[r2SCAN+rVV10] tetragonal Cs2NaAuBr6 (No. 139): volume per atom = 34 Å³/atom
[r2SCAN] monoclinic Ca3(SeO4)(TeO3)2 (No. 4): volume per atom = 16 Å³/atom
[r2SCAN] Cu2CdO4 (I41/amd): volume per atom = 12 Å³/atom
[r2SCAN] Y2CuSi3 (P6/mmm): volume per atom = 19 Å³/atom